Calculated properties

1. Pt(CH3)2(CO)2* → Pt(CH3)2(CO)* + CO* over the Si-terminated (011) facet of PtSi (b < a < c): harmonic transition-state theory on r²SCAN+rVV10//rev-vdW-DF2 (remark: the same calculation in rev-vdW-DF2 missed its lab check on barriers; it probably has a faster way to split) log₁₀ of the forward rate constant kf (s⁻¹) at 200 °C 8.8, log₁₀ of the forward rate constant kf (s⁻¹) at 300 °C 9.5, log₁₀ of the forward rate constant kf (s⁻¹) at 400 °C 10.0, log10 of the site-normalized backward rate constant in s⁻¹ at unit coverages, 300 °C 7.3, log10 of the fraction of gas-phase collisions with the surface that lead to reaction at 300 °C 0.0
2. elementary step O2* → 2 O* on CoAl(110) with mixed Al/Co termination: harmonic transition-state theory on RPBE//rev-vdW-DF2 (remark: it probably has a faster way to split) log₁₀ of the forward rate constant kf (s⁻¹) at 200 °C 12.8, log₁₀ of the forward rate constant kf (s⁻¹) at 300 °C 12.9, log₁₀ of the forward rate constant kf (s⁻¹) at 400 °C 12.9, log10 of the site-normalized backward rate constant in s⁻¹ at unit coverages, 300 °C -20.9, log10 of the fraction of gas-phase collisions with the surface that lead to reaction at 300 °C 0.0